{"formula": "the fcc Al(111) / 8 F atoms per nm² / fcc Al(111) junction", "case": "listed from the bottom up, close-packed rows parallel, the two leads twinned", "xc": "RPBE", "remark": "the same calculation in r2SCAN missed its lab check; an idealized interface; the parted faces rebuild; a small or negative work is unsure", "work of separation (at the weakest cut) [J/m²]": 0.10}
{"formula": "the Σ31 (651)[-111] symmetric tilt grain boundary in CsCl-type RuAl", "xc": "RPBE", "remark": "not checked against measurements", "work of separation [J/m²]": 3.02}
{"formula": "Σ11 (554)/(-1-18)[1-10] asymmetric tilt grain boundary in bcc W", "xc": "r2SCAN meta-GGA", "remark": "not checked against measurements", "work of separation [J/m²]": 5.28}
{"formula": "Σ27 (115)[1-10] symmetric tilt grain boundary in rock-salt TaC", "xc": "r2SCAN meta-GGA", "remark": "not checked against measurements", "work of separation [J/m²]": 2.82}
{"formula": "bcc molybdenum (110) junction containing 7.1 carbon atoms per square nanometre at the interface", "case": "bottom layer named first, in-plane close-packed directions parallel", "xc": "r2SCAN meta-GGA", "remark": "this method missed its lab check; an idealized interface", "work of separation (at the weakest cut) [J/m²]": 5.27}
{"formula": "the Σ11 (995)/(-3 -3 13)[1-10] asymmetric tilt grain boundary in fcc Rh", "xc": "DFT (PBEsol)", "remark": "not checked against measurements; a lower structure may exist; the work of separation may be too high; may not be converged; may depend on the cell's size", "work of separation [J/m²]": 4.49}
{"formula": "Σ37 (743)[-111] symmetric tilt grain boundary in CsCl-type RhAl", "xc": "RPBE", "remark": "not checked against measurements; the work of separation may be too high; may not be converged; may depend on the cell's size", "work of separation [J/m²]": 2.71}
{"formula": "Σ11 (332)[1-10] symmetric tilt grain boundary in diamond-cubic Ge", "xc": "DFT (PBEsol)", "remark": "not checked against measurements; may not be converged; may depend on the cell's size", "work of separation [J/m²]": 1.89}
{"formula": "Σ9 (114)[11̄0] symmetric tilt boundary in fcc Au", "xc": "RPBE", "remark": "not checked against measurements; a lower structure may exist; the work of separation may be too high; may not be converged; may depend on the cell's size", "work of separation [J/m²]": 1.08}
{"formula": "the (22-49)[1-100] symmetric tilt grain boundary in hcp Ru", "xc": "r2SCAN meta-GGA", "remark": "not checked against measurements", "work of separation [J/m²]": 4.74}
{"formula": "Ti-terminated C49 TiSi2(010) / 8 F atoms per nm² / Si2-terminated C49 TiSi2(010) junction", "case": "bottom layer named first, in-plane close-packed directions parallel", "xc": "r2SCAN meta-GGA", "remark": "this method missed its lab check; an idealized interface; the parted faces rebuild", "work of separation (at the weakest cut) [J/m²]": 0.96}
{"formula": "[001] symmetric tilt GB Σ13(320) of fcc-Ir", "xc": "r2SCAN meta-GGA", "remark": "not checked against measurements", "work of separation [J/m²]": 4.58}
{"formula": "fcc Cu(111)/Cu(111) interface with 3 × 10¹⁴ Cl atoms/cm² between the two sides", "case": "lower layer first, close-packed directions parallel, aligned electrodes", "xc": "DFT (PBEsol)", "remark": "the same calculation in r2SCAN missed its lab check; an idealized interface", "work of separation (at the weakest cut) [J/m²]": 2.05}
{"formula": "twin boundary with (211) boundary plane in MoSi₂ (C11b structure)", "xc": "r2SCAN meta-GGA", "remark": "not checked against measurements", "work of separation [J/m²]": 3.24}
{"formula": "Σ83 (735)[11-2] symmetric tilt grain boundary in rock-salt TiN", "xc": "RPBE", "remark": "not checked against measurements", "work of separation [J/m²]": 2.25}
{"formula": "(101̄5) twin plane in WC-type WC", "xc": "RPBE", "remark": "not checked against measurements; a lower structure may exist", "work of separation [J/m²]": 5.43}
{"formula": "the Σ83 (119)[1-10] symmetric tilt grain boundary in fcc Ag", "xc": "RPBE", "remark": "not checked against measurements; a lower structure may exist; the cut leaves faces that lie above the crystal's plain ones; may depend on the cell's size", "work of separation [J/m²]": 1.09}
{"formula": "Σ35 (513)[11-2] symmetric tilt grain boundary in CsCl-type NiAl", "xc": "DFT (PBEsol)", "remark": "not checked against measurements; the cut leaves faces that lie above the crystal's plain ones", "work of separation [J/m²]": 3.36}
{"formula": "Σ7 (21-30)[0001] symmetric tilt grain boundary in AlB2-type TiB2", "xc": "r2SCAN meta-GGA", "remark": "not checked against measurements", "work of separation [J/m²]": 5.80}
{"formula": "Σ35 (513)[11-2] symmetric tilt grain boundary in fluorite CoSi2", "xc": "DFT (PBEsol)", "remark": "not checked against measurements; may include another fault beside the boundary; a lower structure may exist", "work of separation [J/m²]": 3.20}
{"formula": "the (21-33) twin boundary in WC-type MoP", "xc": "DFT (PBEsol)", "remark": "not checked against measurements", "work of separation [J/m²]": 3.22}
{"formula": "the Σ29 (730)[001] symmetric tilt grain boundary in diamond-cubic Si", "xc": "r2SCAN meta-GGA", "remark": "not checked against measurements", "work of separation [J/m²]": 2.68}
{"formula": "(101)[010] symmetric tilt grain boundary in θ-CuAl2", "xc": "DFT (PBEsol)", "remark": "not checked against measurements; a lower structure may exist", "work of separation [J/m²]": 2.41}
{"formula": "(503) symmetric tilt boundary about the [010] axis in β-phase Sn", "xc": "r2SCAN meta-GGA", "remark": "not checked against measurements; r2SCAN puts another bulk phase lower; the work of separation may be too high; the cut leaves faces that lie above the crystal's plain ones; may depend on the cell's size; the boundary is a wide layer", "work of separation [J/m²]": 0.74}
{"formula": "monoclinic HfO₂ with a (2̄01) twin boundary", "xc": "HSE06 hybrid DFT", "remark": "not checked against measurements", "work of separation [J/m²]": 1.87}
{"formula": "the bcc Mo(110) / 29 O atoms per nm² / hcp Ru(0001) junction", "case": "listed from the bottom up, matched at 14:15 surface cells, strained by up to 1.4%, each crystal's close-packed rows turned from the last one's by 11°", "xc": "DFT (PBEsol)", "remark": "the same calculation in r2SCAN missed its lab check; an idealized interface; the parted faces rebuild; a lower structure may exist", "work of separation (at the weakest cut) [J/m²]": 0.64}